DFT results

Compound  Space group  System  Method  Result
hexagonal Fe4 Ni1 Pt1  P6/mmm  biaxially strained by +1% in the (0001) plane  PBEsol+DMFT  largest lasting moment of a d shell in the paramagnet 1.817 μB; largest instantaneous moment of a d shell 2.379 μB
monoclinic Mn1 O4 Zr1  P2$_1$/c  at 3 gigapascals  PBEsol+DMFT  largest lasting moment of a d shell in the paramagnet 2.962 μB; largest instantaneous moment of a d shell 3.160 μB
hexagonal S2 Se2 Sn1 V1  P$\bar{6}$m2  -  PBEsol+DMFT  largest lasting moment of a d shell in the paramagnet 0.786 μB; largest instantaneous moment of a d shell 1.973 μB; mass enhancement of the quasiparticles 1.486
tetragonal Mo1 Si2 Ta2  P4/mbm  -  PBEsol+DMFT  largest lasting moment of a d shell in the paramagnet 0.130 μB; largest instantaneous moment of a d shell 1.736 μB; mass enhancement of the quasiparticles 1.066